With r²SCAN+rVV10, we obtain for Al2TeSe4 in No. 87 a formation energy of -0.72 eV per atom. With DFT-r2SCAN, we obtain for the (013) surface of BaSr2RhO5 in Immm an E_surf of 1.10 J m⁻².